Simulation summary

RPBE//rev-vdW-DF2 run on C2H4* dissociation to 2 CH2* on Mo(111) (remark: not checked against measurements) finished: reaction energy (each species adsorbed separately) = 0.18 eV
rev-vdW-DF2//r²SCAN+rVV10 run on Ru(0001) with a terrace Cl density of 1.0 per nm², etch step *RuO2Cl + *Cl → RuO2Cl2(g) (the Ru is an adatom, and takes Cl from the terrace), cell area 1.01 nm² (remark: not checked against measurements; the initial surface has a lower form) finished: reaction energy (to the separated products) = 5.81 eV